Calculated properties

Formula  Symmetry  Case  Method  Remark  Result
Ti3AlC2  P63/mmc  Sb substituting for Ti (3-fold site), 1 in 24  r2SCAN+rVV10  -  density of states N(E) averaged over approximately E_F ± 0.4 eV 0.314 states/eV per atom
hexagonal Mn3Ge  P63/mmc  Sc substituting for Mn, 1 in 18  r2SCAN+rVV10  -  density of states N(E) averaged over approximately E_F ± 0.4 eV 0.698 states/eV per atom; electron spin polarization in an energy window around E_F -31.91 %; total spin magnetic moment of the cell 58.66 μB; largest local magnetic moment (spin contribution) 3.650 μB
Ta3InB2  P63/mmc  neutral In vacancy, 36-atom cell  r²SCAN  -  density of states N(E) averaged over approximately E_F ± 0.4 eV 0.388 states/eV per atom
Ir7Ta  Fm-3m, No. 225  neutral iridium vacancy (next to 10 Ir and 2 Ta), 32-site supercell  HSE06  -  density of states N(E) averaged over approximately E_F ± 0.4 eV 0.586 states/eV per atom
anti-CdI2-type OTi2  P-3m1, No. 164  rhenium-on-titanium substitution, 1 in every 18 substituted  HSE06  -  density of states N(E) averaged over approximately E_F ± 0.4 eV 0.257 states/eV per atom
Ag3NiPd2Sn2  Pm, No. 6  -  GGA-PBEsol  -  density of states N(E) averaged over approximately E_F ± 0.4 eV 0.477 states/eV per atom
IrNi3Y2  R-3m, No. 166  gold-on-iridium substitution, 1 in every 4 substituted  MS-PBEl  -  density of states N(E) averaged over approximately E_F ± 0.4 eV 0.769 states/eV per atom
MoRu5Ta2W2  P2/m, No. 10  -  HSE06  -  density of states N(E) averaged over approximately E_F ± 0.4 eV 0.385 states/eV per atom
Ge2InLa6  P-62m, No. 189  -  HSE06  -  density of states N(E) averaged over approximately E_F ± 0.4 eV 0.821 states/eV per atom
β-W-type InNb3  -  molybdenum-on-niobium substitution, 1 in every 24 substituted  HSE12s  -  density of states N(E) averaged over approximately E_F ± 0.4 eV 0.998 states/eV per atom
CaCuLaPd  Pm, No. 6  -  MS0  -  density of states N(E) averaged over approximately E_F ± 0.4 eV 0.640 states/eV per atom
A15 IrV3  -  ruthenium-on-iridium substitution, 1 in every 8 substituted  r2SCAN+SOC  -  density of states N(E) averaged over approximately E_F ± 0.4 eV 0.701 states/eV per atom
CuGa2PtSr  Cmme, No. 67  aluminum-on-gallium substitution (5-fold site), 1 in every 12 substituted  BEEF-vdW  -  density of states N(E) averaged over approximately E_F ± 0.4 eV 0.466 states/eV per atom
La2Pd3InSi4  P-4m2  Ag substituting for Pd (5-fold site), 1 in 12  MS-PBEl  -  density of states N(E) averaged over approximately E_F ± 0.4 eV 0.319 states/eV per atom
A15 Cr  -  -  HISS  -  density of states N(E) averaged over approximately E_F ± 0.4 eV 0.349 states/eV per atom
GaIr3Y2  R-3m, No. 166  neutral yttrium vacancy, 24-site supercell  r2SCAN-L  doubtful: the average over energy may be far from the value at the Fermi level itself, and can even change the other way  density of states N(E) averaged over approximately E_F ± 0.4 eV 0.658 states/eV per atom
As2InPd7Sb2  C2/m, No. 12  phosphorus-on-arsenic substitution, 1 in every 8 substituted  GGA-PBEsol  -  density of states N(E) averaged over approximately E_F ± 0.4 eV 0.342 states/eV per atom
γ-N3Nb4  -  boron-on-nitrogen substitution (site 2 of 2), 1 in every 15 substituted  r²SCAN  -  density of states N(E) averaged over approximately E_F ± 0.4 eV 0.407 states/eV per atom
CGaV2 MAX phase  -  lithium-on-vanadium substitution, 1 in every 16 substituted  r²SCAN  -  density of states N(E) averaged over approximately E_F ± 0.4 eV 0.533 states/eV per atom
Al2Au7Cu  I4/mmm, No. 139  neutral aluminum vacancy, 30-site supercell  r2SCAN+D3(BJ)  -  density of states N(E) averaged over approximately E_F ± 0.4 eV 0.306 states/eV per atom
AgGa2In  P4/mmm, No. 123  -  r²SCAN  -  density of states N(E) averaged over approximately E_F ± 0.4 eV 0.353 states/eV per atom
Ga4IrRu2Sr  R-3m, No. 166  -  r2SCAN+rVV10+SOC  -  density of states N(E) averaged over approximately E_F ± 0.4 eV 0.491 states/eV per atom
Fe2O6ScSn  R3, No. 146  bismuth-on-tin substitution, 1 in every 4 substituted  GGA-PBEsol  -  density of states N(E) averaged over approximately E_F ± 0.4 eV 0.607 states/eV per atom; electron spin polarization in an energy window around E_F 0.44 %; total spin magnetic moment of the cell 0.263 μB; largest local magnetic moment (spin contribution) 3.519 μB
Nb9S8Se  R3m, No. 160  closely spaced dopants  HSE06  -  density of states N(E) averaged over approximately E_F ± 0.4 eV 0.517 states/eV per atom